DFT results

- barium tin sulfide (BaSnS2) in P21/c, Sr replacing Ba, site fraction 1/8: PET-OMat-S+D3(BJ) (machine-learned potential) ΔE_sub -0.01 eV
- ScGe2SbTe5 in P3m1, Ga substituting for Ge (site 2 of 2), 1 in 8: DFT (LDA) (remark: doubtful: it includes the strain energy of another functional's geometry) ΔE_sub -0.15 eV